Within r2SCAN meta-GGA, Ni2SnGe (Pbcm) is found to have an electrons per atom (filled shells, Ni 3d) of 8.9, a band centre from the Fermi level (filled shells, Ni 3d) of -2.28 eV, an electrons per atom (filled shells, Sn 5s) of 1.5, a band centre from the Fermi level (filled shells, Sn 5s) of -7.55 eV, an electrons per atom (filled shells, Sn 5p) of 2.7 and a band centre from the Fermi level (filled shells, Sn 5p) of -3.69 eV.
Ba$_{2}$Pt$_{3}$CuSi$_{4}$ (barium platinum copper silicide) (P$\bar{4}$m2) was studied in r2SCAN meta-GGA, where its elastic constant (C11) equals 167 GPa, its elastic constant (C12) equals 64.5 GPa, its elastic constant (C13) equals 67.4 GPa, its elastic constant (C33) equals 74.8 GPa, its elastic constant (C44) equals 52.5 GPa and its elastic constant (C66) equals 25.4 GPa.
the Ir-Ga compound IrGa$_{3}$ (Imm2) was studied in r2SCAN meta-GGA, where its mean interband ε2 from 800 to 2500 nm equals 20.
Tl$_{8}$Br$_{4}$Cl$_{3}$F (C2/m) was studied in r²SCAN+rVV10, where its formation energy equals -1.1 eV per atom.